Simulation summary

At the DFT-PBE level, an isolated sheet of Sb2SeTe2 (+1% biaxial strain in its plane) shows an elastic strain energy of 1.415 meV atom⁻¹ and an average in-plane stress (tensile positive) of 0.752 N/m. According to PET-MAD-S 1.6 (machine-learned potential), Tl2SnCl6 (Fm-3m) (+1.6% biaxial strain in the (110) plane) has an elastic strain energy of 1.424 meV atom⁻¹ and an average in-plane stress (σxx + σyy)/2 (tensile > 0) of 0.501 GPa. According to PET-MAD-S 1.6 (machine-learned potential), 8H-carborundum (P63mc) (+3% biaxial strain in the (0001) plane) has an elastic strain energy of 30.21 meV atom⁻¹ and an average in-plane stress (σxx + σyy)/2 (tensile > 0) of 14.84 GPa. According to DFT (r2SCAN), PbCdSeTe (R3m) (-3% uniaxial strain along [11-20]) has an elastic strain energy of 4.778 meV atom⁻¹ and a σ (uniaxial, tension positive) of -1.754 GPa. According to rigid-ion Morse (force field), Sn3GeO8 (C2/m) (+3% biaxial strain in the (001) plane) has an elastic strain energy of 21.62 meV atom⁻¹ and an average in-plane stress (σxx + σyy)/2 (tensile > 0) of 9.899 GPa. At the PET-OMAD-S (machine-learned potential) level, hcp elemental silver (P63/mmc) (-1.2% biaxial strain in the (0001) plane) shows an elastic strain energy of 3.714 meV atom⁻¹ and an average in-plane stress (σxx + σyy)/2 (tensile > 0) of -3.039 GPa. According to MACE-MPA-0 (machine-learned potential), zinc-blende gallium(III) arsenide (F-43m) (+3% uniaxial strain along [110]) has an elastic strain energy of 5.457 meV atom⁻¹ and a σ (uniaxial, tension positive) of 2.397 GPa. At the SevenNet-0 (machine-learned potential) level, TaNbO5 (Pmm2) (-1% biaxial strain in the (100) plane) shows an elastic strain energy of 2.547 meV atom⁻¹ and an average in-plane stress (σxx + σyy)/2 (tensile > 0) of -2.907 GPa. At the DFT-PBE level, gallium(III) antimonide-I (+1.5% uniaxial strain along [110]) shows an elastic strain energy of 1.353 meV atom⁻¹ and a σ (uniaxial, tension positive) of 1.052 GPa. According to GFN1-xTB (tight binding), Sn2Ge3 (R-3m) (+1.6% biaxial strain in the (0001) plane, other dimensions held) has an elastic strain energy of 6.169 meV atom⁻¹ and an average in-plane stress (σxx + σyy)/2 (tensile > 0) of 2.155 GPa. At the PET-OMAD-S (machine-learned potential) level, an isolated sheet of WCSe (+0.75% biaxial strain in its plane) shows an elastic strain energy of 0.517 meV atom⁻¹ and an average in-plane stress (tensile positive) of 0.448 N/m. According to SevenNet-0 (machine-learned potential), ZrTi2TaVN5 (Imm2) (-4.5% uniaxial strain along [001]) has an elastic strain energy of 14.78 meV atom⁻¹ and a σ (uniaxial, tension positive) of -10.89 GPa. At the GFN1-xTB (tight binding) level, Ga5PAs4 (R3m) (+1% biaxial strain in the (0001) plane) shows an elastic strain energy of 1.735 meV atom⁻¹ and an average in-plane stress (σxx + σyy)/2 (tensile > 0) of 1.171 GPa. At the PET-OMat-S (machine-learned potential) level, Cs2InSbBr6 (Fm-3m) (-3% biaxial strain in the (111) plane) shows an elastic strain energy of 2.176 meV atom⁻¹ and an average in-plane stress (σxx + σyy)/2 (tensile > 0) of -0.313 GPa. According to SCAN, GeSi2 (I-4m2) (-1% biaxial strain in the (001) plane) has an elastic strain energy of 2.263 meV atom⁻¹ and an average in-plane stress (σxx + σyy)/2 (tensile > 0) of -1.790 GPa. According to PET-MAD-S 1.6 (machine-learned potential), CuPt-ordered InAlP2 (-3.6% biaxial strain in the (0001) plane, other dimensions held) has an elastic strain energy of 35.02 meV atom⁻¹ and an average in-plane stress (σxx + σyy)/2 (tensile > 0) of -7.318 GPa. According to MACE-MPA-0 (machine-learned potential), Al2NP (R3m) (-3% uniaxial strain along [1-100], other dimensions held) has an elastic strain energy of 7.476 meV atom⁻¹ and a σ (uniaxial, tension positive) of -5.293 GPa. At the DFT (LDA) level, phoenicochroite (CrPb2O5) (-0.8% uniaxial strain along [100]) shows an elastic strain energy of 0.221 meV atom⁻¹ and a σ (uniaxial, tension positive) of -0.585 GPa. At the EAM (force field) level, Pt2Ni3Cu5 (C2/m) (-1.5% uniaxial strain along [100]) shows an elastic strain energy of 1.611 meV atom⁻¹ and a σ (uniaxial, tension positive) of -2.966 GPa. According to DFT-PBEsol, Ga5As2Sb3 (R3m) (-2% biaxial strain in the (0001) plane) has an elastic strain energy of 9.150 meV atom⁻¹ and an average in-plane stress (σxx + σyy)/2 (tensile > 0) of -2.776 GPa. At the r2SCAN+D3(BJ) level, TiSiO4 (P2) (-1.5% uniaxial strain along [001]) shows an elastic strain energy of 0.529 meV atom⁻¹ and a σ (uniaxial, tension positive) of -0.744 GPa. According to DFT (LDA), indium(II) telluride (I4/mcm) (+3% biaxial strain in the (001) plane) has an elastic strain energy of 7.830 meV atom⁻¹ and an average in-plane stress (σxx + σyy)/2 (tensile > 0) of 1.386 GPa. According to DFT (LDA), tin(IV) sulfide (I4/m) (+1.5% uniaxial strain along [001], other dimensions held) has an elastic strain energy of 1.949 meV atom⁻¹ and a σ (uniaxial, tension positive) of 1.525 GPa. At the CHGNet 0.3.0+D3(BJ) (machine-learned potential) level, Cd2SeSO8 (Amm2) (-0.8% biaxial strain in the (001) plane) shows an elastic strain energy of 0.594 meV atom⁻¹ and an average in-plane stress (σxx + σyy)/2 (tensile > 0) of -0.847 GPa. According to PET-OMat-S (machine-learned potential), BaAg2Pb (R-3m) (-3% uniaxial strain along [0001], other dimensions held) has an elastic strain energy of 2.288 meV atom⁻¹ and a σ (uniaxial, tension positive) of -0.806 GPa. At the MACE-MPA-0 (machine-learned potential) level, TiBiFe2O6 (R3) (-2% biaxial strain in the (0001) plane) shows an elastic strain energy of 5.628 meV atom⁻¹ and an average in-plane stress (σxx + σyy)/2 (tensile > 0) of -3.611 GPa. At the GFN1-xTB (tight binding) level, SiGe (P3m1) (+1% uniaxial strain along [1-100]) shows an elastic strain energy of 0.764 meV atom⁻¹ and a σ (uniaxial, tension positive) of 1.063 GPa. At the DFT-PBEsol level, In3NPAs (Imm2) (+6.75% shear strain between [010] and [001]) shows an elastic strain energy of 12.27 meV atom⁻¹ and a σ_shear of 2.599 GPa. At the PET-OMat-S (machine-learned potential) level, an isolated sheet of vanadium(IV) sulfide (+3% uniaxial strain in its plane, at right angles to a shortest lattice vector) shows an elastic strain energy of 6.262 meV atom⁻¹ and a σ2D (uniaxial, tensile positive) of 2.249 N/m. According to DFT-PBEsol, antiperovskite Y3InC (+2.4% biaxial strain in the (110) plane, other dimensions held) has an elastic strain energy of 15.83 meV atom⁻¹ and an average in-plane stress (σxx + σyy)/2 (tensile > 0) of 4.604 GPa. At the PET-OMAD-S (machine-learned potential) level, Ta2MoVC4 (R-3m) (+1% biaxial strain in the (0001) plane) shows an elastic strain energy of 3.074 meV atom⁻¹ and an average in-plane stress (σxx + σyy)/2 (tensile > 0) of 4.810 GPa. At the PET-OMat-S (machine-learned potential) level, PbSnTe2 (Pmma) (+1% biaxial strain in the (001) plane) shows an elastic strain energy of 1.102 meV atom⁻¹ and an average in-plane stress (σxx + σyy)/2 (tensile > 0) of 0.514 GPa.